{"formula": "second transition state in the aqueous cleavage of the Hf-O bond of HfF3-OSi(OH)3 (a cluster model of a silicate of Hf) by HF2⁻", "case": "3 further explicit waters, etchant at 1 mol/L, a path on which the metal first binds the new group; at this point: Hf-F forms and H transfer", "xc": "B3LYP-D4/C-PCM", "interatomic distance r(Hf-O) for the bond to the departing group [Å]": 2.048, "imaginary-mode frequency νi (magnitude) [cm-1]": 103, "interatomic distance r(Hf-F) for the developing bond [Å]": 2.745, "entering group–reaction centre–leaving group angle [degrees]": 76}